With DFT (r2SCAN), we obtain for the (100) surface of NaLi5Cu4Be5Sn4SiS20 (space group I-4) a surface energy of 0.63 J/m².
With DFT-PBEsol, we obtain for the (001) La2SnSb2Te3 surface (space group P4/nmm, no. 129) a surface energy of 0.25 J/m².
With DFT (r2SCAN), we obtain for the (110) surface of rutile GeO2 (space group P42/mnm) a surface energy of 1.20 J/m².
With DFT (r2SCAN), we obtain for the (11-23) face of silver antimonate (AgSbO3) (space group R-3c, no. 167) a surface energy of 1.03 J/m².